Computed values

[PBEsol] BaMgAu2Si2 (P-3m1) (remark: without LO-TO splitting): maximum zone-center phonon frequency (no LO-TO splitting) = 276 cm⁻¹
[SevenNet-l3i5 (machine-learned potential)] SrAgLiSi2 (I-4m2) (remark: without LO-TO splitting): maximum zone-center phonon frequency (no LO-TO splitting) = 457 cm⁻¹
[HSE06] Ti2NbSi2 (P4/mbm), +3% uniaxial strain along [110], other dimensions held (remark: without LO-TO splitting): maximum zone-center phonon frequency (no LO-TO splitting) = 461 cm⁻¹
[LDA] fluorite-type PtAl2, -3.6% uniaxial strain along [001], other dimensions held (remark: without LO-TO splitting): maximum zone-center phonon frequency (no LO-TO splitting) = 346 cm⁻¹
[PBEsol] InGa5BAs7 (R3m) (remark: without LO-TO splitting): maximum zone-center phonon frequency (no LO-TO splitting) = 620 cm⁻¹
[PBEsol] Sc4Al3 (P6/mmm) (remark: without LO-TO splitting): maximum zone-center phonon frequency (no LO-TO splitting) = 379 cm⁻¹
[PBEsol] Sr2Si3Al5 (P-4m2) (remark: without LO-TO splitting): maximum zone-center phonon frequency (no LO-TO splitting) = 366 cm⁻¹
[SevenNet-l3i5+D3(BJ) (machine-learned potential)] NbOFBr2 (C2) (remark: without LO-TO splitting): maximum zone-center phonon frequency (no LO-TO splitting) = 675 cm⁻¹
[PET-OMAD-S (machine-learned potential)] Zr2AgAl (P4/mmm), +1.5% uniaxial strain along [110], other dimensions held (remark: without LO-TO splitting): maximum zone-center phonon frequency (no LO-TO splitting) = 307 cm⁻¹
[r2SCAN] Si3Ge7 (R3m) (remark: without LO-TO splitting): maximum zone-center phonon frequency (no LO-TO splitting) = 476 cm⁻¹
[PET-OMat-S (machine-learned potential)] Hf3Sn (Pm-3n), on the lattice of Nb3Sn (remark: without LO-TO splitting): maximum zone-center phonon frequency (no LO-TO splitting) = 225 cm⁻¹
[EAM (force field)] D022 TaAl3 (I4/mmm), +1% biaxial strain in the (001) plane (remark: without LO-TO splitting): maximum zone-center phonon frequency (no LO-TO splitting) = 270 cm⁻¹
[PBEsol] CoCuPd8 (Cmmm), at 3 GPa (remark: without LO-TO splitting): maximum zone-center phonon frequency (no LO-TO splitting) = 246 cm⁻¹
[PET-MAD-S 1.6 (machine-learned potential)] zinc-blende BeS (F-43m), +2% biaxial strain in the (110) plane (remark: without LO-TO splitting): maximum zone-center phonon frequency (no LO-TO splitting) = 558 cm⁻¹
[SevenNet-l3i5 (machine-learned potential)] Fe3Ni (P63/mmc) (remark: not the ground state; without LO-TO splitting): maximum zone-center phonon frequency (no LO-TO splitting) = 236 cm⁻¹
[LDA] YClBr2 (C2/m) (remark: without LO-TO splitting): maximum zone-center phonon frequency (no LO-TO splitting) = 266 cm⁻¹